Computed values

r²SCAN gives Nb10Ge6P in P-31m a 400–700 nm absorption cross section per volume of a sphere in water in the small-particle limit of 14 μm²/μm³ and a 700–1350 nm absorption cross section per volume of a sphere in water in the small-particle limit of 4.2 μm²/μm³.
r2SCAN shifted to the HSE06 gap predicts that AmSrBaSbO6 in P-1 has a refractive index at 589 nm for light polarized at 36° to a of 2.00, a refractive index at 589 nm at 22° to the c axis of 2.01 and a refractive index at 589 nm for light polarized at 31° to b of 2.03.
r²SCAN gives MgK2F4 in I4/mmm an energy separation between the two highest valence bands of 0.00 eV.
r²SCAN gives YIrF7 in P21/c an E_hull of 0.0 meV per atom, a cohesive energy of 4.84 eV atom⁻¹, a ρ of 5.40 g/cm³, a ΔEf with SOC of -2.935 eV atom⁻¹ and a binding energy per atom relative to free atoms (SOC included) of 4.78 eV atom⁻¹.
HSE06 predicts that W3TiRb2O12 in C2 has a calculated band gap Eg of 4.30 eV.
r2SCAN+rVV10 predicts that C16H20MnN10O4S2 in P-1 has a calculated minimum vertical gap between the valence and conduction bands of 1.69 eV.
r²SCAN gives CaZrNi2 in P4/mmm an average volume per atom of 18.3 A^3/atom.
r2SCAN+U gives VCoBiO5 in P-1 an E(VB) − E(VB−1) in the spin channel of the valence-band maximum of 0.03 eV.
r²SCAN predicts that Sc6PdSe3S2 in C2/m has a real part of the relative permittivity at 633 nm of -3.9 and a dielectric loss factor ε″ at 633 nm wavelength of 7.5.
r²SCAN predicts that Mo3B in Cmcm has an average volume per atom of 13.1 A^3/atom.
r²SCAN predicts that RaPa(PO4)2 in C2/c has a principal component of the electric field gradient at the radium site of -18.8 ×10²¹ V/m², a Ra-site field-gradient asymmetry parameter of 0.50, a principal component of the electric field gradient at the phosphorus site of -0.61 ×10²¹ V/m² and a P-site field-gradient asymmetry parameter of 0.63.
r²SCAN predicts that Hf3Au4 in I4/mmm (remark: metallic, and in good metals electrons carry most of the heat) has a K/G of 2.43, a longitudinal acoustic velocity of 3.88 km/s, a sound velocity vT (shear mode) of 2.00 km/s, an average sound velocity of 2.24 km/s, a ΘD of 250 K and a κL,min of 0.62 W m-1 K-1.
r²SCAN predicts that SrCoN in Pnma has a number of electrons in occupied 3d states per Co atom of 7.6, an occupied Co 3d band center relative to the Fermi level of -2.59 eV, a number of electrons in occupied 2p states per N atom of 4.5 and an occupied N 2p band center relative to the Fermi level of -3.76 eV.
r²SCAN predicts that MgCu5Ga2 in P4/mmm has an elastic stiffness C11 of 216 GPa, an elastic stiffness C12 of 33.8 GPa, an elastic stiffness C13 of 111 GPa, an elastic stiffness C33 of 131 GPa, an elastic stiffness C44 of 89.5 GPa and an elastic stiffness C66 of 14.3 GPa.
r²SCAN predicts that AlInZrSc in P4mm has a Sc atomic magnetic moment μ(Sc) of 0.34 μB.
r2SCAN+rVV10 predicts that SnCs2Te4 in Pnma has an average volume per atom of 41.5 A^3/atom.